Simulation summary

When orthorhombic Y2Zn (space group Pnma) is calculated with r²SCAN, the magnetic moment is 0.00 μB per atom. We ran r²SCAN+U on monoclinic FeScSi2O7 (space group C2) and found that its volume is 11.1 Å³ per atom. When monoclinic CsY3Ga2Te4 (space group P2/m) is calculated with HSE, the theoretical band gap is 0.00 eV. When orthorhombic AlV2O4 (space group Pmma) is calculated with r²SCAN+U, the formation energy is -2.75 eV per atom. When tetragonal ZrIr2Pt(212) (space group P4/mmm) is calculated with r²SCAN, the work function is 4.52 eV. When cubic Y2Ir6Si (space group Fm-3m) is calculated with r²SCAN, the bulk modulus is 215 GPa. We ran r²SCAN on orthorhombic Ac3Cu4Si4(015) (space group Immm) and found that its surface energy is 1.09 J/m². We ran r²SCAN on triclinic Pt3Sn4Se4 (space group P1) and found that its formation energy is -0.59 eV per atom. We ran r²SCAN on trigonal CsHf11Bi3 (space group P-3m1) and found that its volume is 27.0 Å³ per atom. We ran B3LYP on trigonal Ca27SiC26Se9 (space group P3m1) and found that its volume is 19.9 Å³ per atom. We ran r²SCAN on MnAl2B (space group Pmmm) and found that its shear modulus is 79 GPa and its Young's modulus is 189 GPa. When the (001) surface of Lu5Cu4Zr10N20 (space group C2/m) is calculated with r²SCAN, the work function is 5.10 eV. We ran r²SCAN on rhombohedral LaAg8Al7O16 (space group R-3m) and found that its magnetic moment is 0.00 μB per atom. When monoclinic La7YGa8O24(011) (space group Pm) is calculated with r²SCAN, the surface energy is 1.23 J/m². We ran r²SCAN on spinel Ag2MoO4(100) (another termination) (remark: may be polar) and found that its surface energy is 0.84 J/m². When RaCO3 (space group Pmmn) is calculated with HSE, the theoretical band gap is 6.63 eV. We ran r²SCAN on TlBaBiTeO6 (space group F-43m) and found that its magnetic moment is 0.00 μB per atom. We ran r²SCAN+D4 on the (11-23) surface of Lu2TaS6 (space group P-31m) and found that its surface energy is 0.27 J/m². We ran r²SCAN on rhombohedral CuTi2N3 (space group R-3m) and found that its magnetic moment is 0.00 μB per atom. When LiSr2Mg2AlN4 (space group P1) is calculated with HSE, the theoretical band gap is 2.83 eV. When the (0001) surface of Ti3Hg2C2 (space group R-3m) is calculated with r²SCAN, the work function is 4.39 eV. We ran r²SCAN+rVV10 on triclinic Cs12Ag5BiCuV5Te24(03-1) (space group P1) and found that its surface energy is 0.21 J/m². When tetragonal Bi2CuO4 (space group P4/ncc) is calculated with r²SCAN+U+rVV10, the bulk modulus is 67 GPa. We ran r²SCAN+rVV10 on tetragonal TaMoAs (space group P4/nmm) and found that its formation energy is -0.33 eV per atom.